Computed values

monoclinic HfO2 (P21/c), Ni on Hf's site, net spin 2 μB at charge 0 and 1 μB at charge -1
functional: HSE06
remark: the spin is unsure; from an extrapolated curve; such values missed their lab check
Franck–Condon relaxation energy in charge state 0 after a vertical transition from charge state -1: 1.19 eV
Huang–Rhys factor for lattice relaxation after the charge-state change -1 → 0, evaluated in charge state 0: 38